{"formula": "tetragonal WSi2 (tungsten disilicide)", "sg": "I4/mmm", "case": "isolated [110] nanowire with a diameter of 0.48 nm, made, wire stoichiometry W2Si4, 6 atoms in the 1D unit cell", "xc": "DFT (r2SCAN)", "remark": "this method missed its lab check on elements' work functions; partly reconstructed from the ideal cut; magnetic here, unlike the bulk, perhaps spuriously", "work function [eV]": 4.51}
{"formula": "Cl/Ru(0001) adlayer system with atomic Cl", "case": "1.02 nm² of surface per periodic cell", "xc": "rev-vdW-DF2", "work function (8.8 per nm²) [eV]": 5.84, "mean Bader charge per adsorbate (8.8 per nm²) [e]": -0.40, "work function (10.8 per nm²) [eV]": 5.90, "mean Bader charge per adsorbate (10.8 per nm²) [e]": -0.36, "work function (11.8 per nm²) [eV]": 5.87, "mean Bader charge per adsorbate (11.8 per nm²) [e]": -0.36}
{"formula": "an adlayer of Cp on Al/Ni-terminated NiAl(110)", "case": "1.64 nm² cell", "xc": "rev-vdW-DF2", "work function (2.4 per nm²) [eV]": 3.81, "mean Bader charge per adsorbate (2.4 per nm²) [e]": -0.77, "work function (3.0 per nm²) [eV]": 3.87, "mean Bader charge per adsorbate (3.0 per nm²) [e]": -0.72, "work function (4.3 per nm²) [eV]": 3.91, "mean Bader charge per adsorbate (4.3 per nm²) [e]": -0.67}
{"formula": "an adlayer of CO on Si-terminated PtSi(011) (axes b < a < c)", "case": "1.58 nm² cell", "xc": "rev-vdW-DF2", "work function (0.6 per nm²) [eV]": 4.97, "mean Bader charge per adsorbate (0.6 per nm²) [e]": -0.48, "work function (2.5 per nm²) [eV]": 4.82, "mean Bader charge per adsorbate (2.5 per nm²) [e]": -0.50, "work function (5.1 per nm²) [eV]": 4.72, "mean Bader charge per adsorbate (5.1 per nm²) [e]": -0.53}
{"formula": "hexagonal Os (osmium)", "sg": "P63/mmc", "case": "freestanding 0.43-nm-thick (0001)-oriented thin film, 2-layer slab", "xc": "DFT (r2SCAN)", "remark": "this method missed its lab check on elements' work functions", "work function [eV]": 5.09}
{"formula": "N,N'-dimethylacetamidinate on NiSi(111) with mixed Ni–Si termination", "case": "1.16 nm² cell, Me-amd: N,N'-dimethylacetamidinate", "xc": "rev-vdW-DF2", "work function (0.9 per nm²) [eV]": 3.53, "mean Bader charge per adsorbate (0.9 per nm²) [e]": -0.88, "work function (1.7 per nm²) [eV]": 2.75, "mean Bader charge per adsorbate (1.7 per nm²) [e]": -0.82, "work function (2.6 per nm²) [eV]": 2.37, "mean Bader charge per adsorbate (2.6 per nm²) [e]": -0.74}
{"formula": "coherent epitaxial Ru layer on an fcc Co(111) substrate", "case": "2 monolayers", "xc": "r2SCAN+rVV10", "work function [eV]": 5.34, "shortest distance from the first layer to substrate Co [Å]": 2.58, "Bader charge per atom of the first layer [e]": -0.03, "magnitude of the top layer's Hirshfeld spin moment per atom [μB]": 0.15, "top layer's d-band centre relative to the Fermi level [eV]": -1.94}
{"formula": "rearranged form of bare C54-TiSi2(001), after adsorbing 11.5 H per nm²", "case": "simulation cell with a 1.57 nm² cross-section parallel to the surface", "xc": "r2SCAN+rVV10", "remark": "a rebuilt layer, which a real surface needn't reach", "work function [eV]": 4.29, "change in work function from the unmodified surface [eV]": -0.21}
{"formula": "one Hf atom on free-standing graphene with a divacancy whose 4 rim atoms each carry one H", "case": "where it lands, in a periodic sheet of 74 atoms", "xc": "r2SCAN+rVV10", "work function (on the atom's side) [eV]": 3.69}
{"formula": "an adlayer of atomic B on Co(0001)", "case": "0.85 nm² cell", "xc": "rev-vdW-DF2", "remark": "the surface itself rearranges; at best metastable in rev-vdW-DF2; lies above a mixture of thinner and denser layers in rev-vdW-DF2; may be far too high, as forms that rebuild the surface were set aside", "work function (11.8 per nm²) [eV]": 5.29, "mean Bader charge per adsorbate (11.8 per nm²) [e]": -0.17}
{"formula": "RuSi", "sg": "Pm-3m", "case": "free-standing 0.76 nm thick (111) film, 9 atomic layers, both faces Si-terminated", "xc": "PBEsol on rescaled r2SCAN geometries", "remark": "this method missed its lab check on elements' work functions", "work function [eV]": 5.11}
{"formula": "cubic Ir (iridium)", "sg": "Fm-3m", "case": "isolated [111] nanowire with a diameter of 0.81 nm, made, periodic cell containing 24 atoms", "xc": "PBEsol on rescaled r2SCAN geometries", "remark": "this method missed its lab check on elements' work functions", "work function [eV]": 5.07}
{"formula": "atomic H(ads) layer on ZrSi2(021) (Si-term., c < a < b)", "case": "0.92 nm² of surface per periodic cell", "xc": "rev-vdW-DF2", "remark": "at best metastable in rev-vdW-DF2", "work function (21.8 per nm²) [eV]": 4.62, "mean Bader charge per adsorbate (21.8 per nm²) [e]": -0.61}
{"formula": "layer of CH3 adsorbed on the silicon-terminated (210) face of HfSi (indexed with b < c < a)", "case": "1.07 nm² of surface per periodic cell", "xc": "rev-vdW-DF2", "remark": "at best metastable in rev-vdW-DF2; a forced packing, past saturation", "work function (13.1 per nm²) [eV]": 4.25, "mean Bader charge per adsorbate (13.1 per nm²) [e]": -0.57}
{"formula": "initially bare Al(110), after adsorbing 2.2 I per nm²", "case": "0.90 nm² cell", "xc": "RPBE//r2SCAN+rVV10", "remark": "r2SCAN+rVV10 missed its lab check on level shifts", "work function [eV]": 4.21, "change in work function from the unmodified surface [eV]": 0.18}
{"formula": "coherently strained Ir film on clean Ti-terminated TiN(111)", "case": "2 monolayers", "xc": "r2SCAN+rVV10", "remark": "the slab's magnetism may be an artefact", "work function [eV]": 5.39, "shortest distance from the first layer to substrate Ti [Å]": 2.66, "Bader charge per atom of the first layer [e]": -0.63, "magnitude of the top layer's Hirshfeld spin moment per atom [μB]": 0.85, "top layer's d-band centre relative to the Fermi level [eV]": -1.78}